BaSrSb<sub>2</sub>O<sub>7</sub> (Amm2, #38); DFT (r2SCAN); energy of formation -2.24 eV/atom
Ba<sub>2</sub>In<sub>2</sub>AsP (Pmn2<sub>1</sub>, #31); DFT-PBEsol; energy of formation -0.81 eV/atom
MnCoZn<sub>2</sub> (I4/mmm, #139); SOGGA (remark: doubtful: it includes the strain energy of another functional's geometry); energy of formation -0.02 eV/atom
Cu<sub>2</sub>SnBr<sub>6</sub> (R-3, #148); r²SCAN+D3(BJ); energy of formation -0.74 eV/atom
Be4Si3GeP2Sb2As4 (P1); DFT-PBEsol; energy of formation -0.11 eV/atom
In<sub>4</sub>Al<sub>2</sub>AsSb<sub>5</sub> (C2, #5); DFT (r2SCAN); energy of formation -0.28 eV/atom
InAs (P4<sub>2</sub>/mnm, #136); DFT-PBEsol; energy of formation -0.13 eV/atom; vs expt.: InAs (F-43m): formation enthalpy -13.5 kcal/mol, or -0.293 eV/atom (298 K)
LaAgSe<sub>2</sub>O<sub>8</sub> (P-3m1, #164); hybrid DFT (HSE06); energy of formation -1.30 eV/atom
Ca<sub>2</sub>Au<sub>3</sub>Bi (P6/mmm, #191); PET-OMAD-S (machine-learned potential); energy of formation -0.62 eV/atom
AgAuGa<sub>2</sub>Se<sub>4</sub> (I-4, #82); r²SCAN-L; energy of formation -0.42 eV/atom
Fe4B3 (C2/c); DFT (r2SCAN) (remark: doubtful: it includes the strain energy of another functional's geometry); energy of formation -0.20 eV/atom
Ti<sub>2</sub>V<sub>2</sub>C<sub>3</sub>N (R-3m, #166); SevenNet-l3i5 (machine-learned potential); energy of formation -0.92 eV/atom
MoCoNi<sub>2</sub> (Cmcm, #63); DFT (r2SCAN); energy of formation 0.05 eV/atom
Ir<sub>6</sub>TeS<sub>3</sub> (R3, #146); DFT-PBEsol; energy of formation 0.23 eV/atom
LaPdNiSb<sub>2</sub> (P4/nmm, #129); r²SCAN+rVV10; energy of formation -0.89 eV/atom
hexagonal YGaO<sub>3</sub> (P6<sub>3</sub>cm, #185); DFT (LDA) (remark: doubtful: it includes the strain energy of another functional's geometry); energy of formation -3.08 eV/atom
AlVO3 (C2/m); DFT (r2SCAN); energy of formation -2.94 eV/atom
Sc<sub>4</sub>Mo<sub>4</sub>B<sub>3</sub>C<sub>3</sub> (P-1, #2); DFT (LDA) (remark: doubtful: it includes the strain energy of another functional's geometry); energy of formation -0.35 eV/atom
Hf<sub>2</sub>TiSe<sub>6</sub> (P-31m, #162), nanosheet, 1-layer; optB86b-vdW (remark: doubtful: it includes the strain energy of another functional's geometry); energy of formation -1.18 eV/atom
BaIrO<sub>3</sub> (P6<sub>3</sub>mc, #186); DFT (r2SCAN); energy of formation -1.82 eV/atom
SnBiSbTe<sub>4</sub> (P2/m, #10); LAK (remark: doubtful: it includes the strain energy of another functional's geometry); energy of formation -0.10 eV/atom
BaAl2Sn2 (P4/nmm); DFT (r2SCAN); energy of formation -0.35 eV/atom
BaAgVTe<sub>3</sub> (P2<sub>1</sub>/m, #11); MS1 (remark: doubtful: it includes the strain energy of another functional's geometry); energy of formation -0.87 eV/atom
Li<sub>4</sub>Si<sub>2</sub>Se<sub>3</sub>S<sub>3</sub> (P1, #1); DFT-PBEsol; energy of formation -0.96 eV/atom